First-principles data

When the gas-phase dissociation Y(OH)3 → Y(OH)2 + OH is calculated with B2GP-PLYP-D3(BJ)//ωB97X-D3(BJ) (remark: not checked against measurements), the ΔE_diss(0 K) is 5.27 eV.
When the ZrCl4/β-Ga2O3(010) adsorption system, bare surface (molecular adsorption, coverage 0.73 nm⁻²) is calculated with r2SCAN+rVV10 (remark: the surface is metastable, as it has a lower form; at best metastable, as a reacted form is lower in r2SCAN+rVV10; a bond of the surface opens), the surface deformation energy is 1.82 eV, the molecular deformation energy on adsorption is 2.76 eV, the interaction energy between the deformed adsorbate and the deformed surface is -8.45 eV, the nonlocal correlation contribution to the adsorption energy (dispersion) is -0.55 eV, the change in zero-point energy upon adsorption is 0.04 eV and the maximum adsorbate vibrational wavenumber (harmonic approximation) is 410 cm⁻¹.